At the one-shot HSE06 on r2SCAN+rVV10 orbitals and geometries level, a free-standing (001) film of 6 cation layers cut from tetragonal (P42/nmc) Hf0.5Zr0.5O2 (indexed on a 3.6 × 3.6 × 5.2 Å cell, Hf and Zr in alternate planes, in-plane lattice relaxed, with areas as cut, bare) (remark: not checked against measurements; the film left that phase as it relaxed, and what it became depends on the search; the k-mesh can miss a band edge) shows a χ (mean of both faces) of 3.02 eV.
According to RPBE on r2SCAN+rVV10 geometries, a short-circuited metal-insulator-metal stack of hexagonal wurtzite GaN(0001) with NiO2-terminated LaNiO3(001) on both sides (8 cation planes, cubic perovskite LaNiO3 electrodes strained to the film, single domain) (remark: the same calculation in r2SCAN+rVV10 missed its lab check; an electrode reconstructed; an interface reacted; sensitive to spin; includes any change in the interface's bonding) has a change in electron Schottky barrier height on polarization reversal (P away from minus toward the electrode) of 0.05 eV.
At the r2SCAN+rVV10//rev-vdW-DF2 level, the reaction Al(dmap)(CH3)* → Al(dmap)* + CH3* on Al/Cu-terminated η2-CuAl(001) (axes b < c < a) (dmap: 1-dimethylamino-2-propoxide) (remark: the same calculation in rev-vdW-DF2 missed its lab check; the barrier may be too low, as DFT didn't follow the whole path) shows an E_TS − E_IS, with the adsorbed reactant as initial state of 0.86 eV.
At the harmonic transition-state theory on r2SCAN+rVV10//rev-vdW-DF2 level, the reaction Rh(CH2CHCHCH2)(Cp)* → Rh(CH2CHCHCH)(Cp)* + H* on Rh(111) precovered with 12.7 H per nm² (1.57 nm² cell) (remark: the same calculation in rev-vdW-DF2 missed its lab check on clean surfaces' barriers; the slab's lower magnetic state isn't used; may be too fast, as any rise to the separated fragments isn't counted) shows a common logarithm of the reaction probability per surface collision from the gas phase at 300 °C, layer blocking not included of 0.0.
According to r2SCAN, an O atom (bonded to 3 Ga and 1 Zn; 3.28 Å from the defect) at interstitial H (charge +1; as a hydroxyl; nearest metals Ga at 2.4 Å, Ga at 2.5 Å, Zn at 2.5 Å, Ga at 2.6 Å and Ga at 3.4 Å) in amorphous Ga-Zn-O with Ga:Zn = 2:1 (remark: such values missed their lab check; a learned potential made the glass; includes a lasting rearrangement of the glass; the sign means little, as η is near 1) has an electric quadrupole coupling constant C_Q of the O-17 nucleus of 2.22 MHz and a η (EFG) of 0.93.
At the r2SCAN+rVV10 level, an individual Ag adatom on the TiN(111) slab whose next-layer N sites are saturated with adsorbed NH (remark: an idealized termination) shows a shortest distance to an H atom at the transition state of the lowest-barrier hop of 2.26 Å, a h_TS of the easiest hop (zero at the clean surface's outermost atom) of 1.83 Å, a Bader partial charge at the lowest-barrier hop's transition state of -0.29 e and an absolute value of the Hirshfeld-projected spin moment on the adatom, easiest-hop TS of 0.00 μ_B.
According to r2SCAN+rVV10, the reaction NH2(surface) + HBr(g) → Br(surface) + NH3(g) on AlN(10-10) with one NH2 on each top Al and one H on each top N, after 2.2 NH2 per nm² are replaced by Br (0.93 nm² surface cell) (remark: not checked against measurements) has an average ΔE of reaction over the coverage range from zero to the present coverage of -0.94 eV and a mean reaction energy between 1.1 nm⁻² and this coverage of -0.91 eV.
According to RPBE//r2SCAN+rVV10, the etch step (*Ge)(*Si)GeF2 + HF(g) → (*Ge)GeF3 + *SiH (HF breaking the Ge-Si back bond; once the site has reacted with 1 HF) on (2×1)-reconstructed Si0.5Ge0.5(100) surface with each dimer atom terminated by one hydrogen atom (the Ge whose 2.39 Å bond is severed, initially bonded to F (1.75, 1.77 Å), Si (2.39 Å) and Ge (2.43 Å), simulation cell of 1.22 nm²) (remark: not checked against measurements; one random arrangement of the alloy) has an E_ads = E(surface + reactant) − E(surface) − E(reactant) of -0.06 eV and an energy of reaction (infinitely separated reactants to product) of 0.09 eV.
At the HSE06-D3(BJ)//r2SCAN+rVV10 with a CCSD(T) cluster correction level, the reaction O-Si(SiCl3)Cl2* + H2O → O-SiCl2(OH)* + SiHCl3 (co-reactant's ligand exchange; following O-H* + Si2Cl6 → O-Si(SiCl3)Cl2* + HCl; the grafted Si is bonded to one O of the surface; SiCl3 = trichlorosilyl) on α-cristobalite SiO2(101) with 4.9 single silanols per nm² (1.63 nm² cell) (remark: not checked against measurements) shows an E(pre-reaction complex) − E(surface) − E(gas-phase reactant) of -0.67 eV.
According to RPBE//rev-vdW-DF2, *Mo(NH3)(PF3)2 → *Mo(PF3)2 + *NH3 on β-Mo2N(001) (Mo/N-terminated) has an E_TS − E_IS, with the adsorbed reactant as initial state of 0.45 eV.
According to LDA, Ca-Hf co-doped h-BN-like AlN (16.7% Ca, 16.7% Hf of cation sites), constrained to be planar (wz (0001) in-plane lattice, ε_∥ = +1%, 1 SQS, Al32Ca8Hf8N48) (remark: not checked against measurements) has a total energy difference with respect to the wurtzite-phase film of 210.2 meV per formula unit.
At the HSE06 on r2SCAN+rVV10 geometries level, a Pca2_1 HfO2 (010) slab in vacuum (6 cation layers) (clean (1×2) slab, [001] polar axis) (remark: not checked against measurements; it may have no barrier to the lower form; only metastable) shows a surface energy per unit area (mean of both faces) of 1.93 J/m^2, an excess energy over the monoclinic bulk crystal (space group P21/c) of 600.2 meV per cation and a magnitude of the vacuum-level step across the film of 0.00 eV.